Computed values

PBEsol on HSE06 geometries gives the Hf_Al-V_O associate in α-alumina (space group R-3c, #167) (0 charge state, S = 1/2, symmetry close to C1) a spin population summed over all Al atoms of 0.25 electrons, a spin population summed over all Hf atoms of 0.49 electrons and a spin population summed over all O atoms of 0.25 electrons.

HSE06 predicts that the Ti_Al-H_i associate in wurtzite aluminum nitride (space group P63mc, #186) (+1 charge state, S = 1/2, symmetry close to Cs) (remark: this charge is never the stable one) has a spin population summed over all Al atoms of 0.04 electrons, a spin population summed over all H atoms of 0.01 electrons, a spin population summed over all N atoms of 0.07 electrons and a spin population summed over all Ti atoms of 0.88 electrons.